DFT results

MoCo₂Au₂ in P3̄m1, no. 164 by EAM (force field) => average volume per atom 14.7 Å³ per atom
Pd₂In in R3m, no. 160 by DFT-PBEsol (remark: doubtful) => mean Fermi velocity ⟨vF⟩ 6.216 10⁵ m/s
GeTiO₄ in Cmmm, no. 65, at the lattice parameters of GeSiO₄ by LDA+U => theoretical smallest direct gap 1.786 eV
V₂MnRu₂Ir in I4/mmm, no. 139 by PBEsol+DMFT (remark: not the ground state) => largest screened d-shell local moment in the paramagnetic phase 3.685 μ_B, maximum instantaneous local moment of a d shell 3.828 μ_B
Mn₂Al₃In in Fmmm, no. 69 by DFT-HSE06 (remark: doubtful) => average volume per atom 19.4 Å³ per atom
In3GaAsPSb2 in Cm, -1.5% biaxial strain in the (001) plane, other dimensions held by DFT-r2SCAN => frequency of the lowest Γ-point optical mode (negative values denote imaginary frequencies) 35.43 1/cm
LaPdP in F4̄3m, no. 216 by AM05 => incompressibility 99 GPa
SrPdAg₄ in P6̄m2, no. 187, (101̄0) in-plane biaxial strain of -3%, no out-of-plane cell relaxation by DFT-PBEsol (remark: without LO-TO splitting) => maximum zone-center phonon frequency (no LO-TO splitting) 245 1/cm
TiPdTe₄ in P3̄m1, no. 164 by DFT-r2SCAN => calculated density 6.642 g/cm³, nearest-neighbor distance averaged over all atoms 2.739 Å, unit-cell edge length a 3.947 Å, c 12.32 Å, mean bond length between the Ti site and its 6 nearest neighbours 2.802 Å
CaRh₂O₆ in P3̄1m, no. 162 by DFT-HSE06 => theoretical band-gap energy 0.00 eV
Ta2V2C3 in R3m by PET-MAD-S 1.6 (machine-learned potential) (remark: without LO-TO splitting) => maximum zone-center phonon frequency (no LO-TO splitting) 687 1/cm
In₆As₅N in P31m, no. 157 by DFT (LDA) (remark: doubtful: it includes the strain energy of another functional's geometry) => energy of mixing ΔE_mix (reference states: InN and InAs, both in space group P63mc) 47.68 meV/atom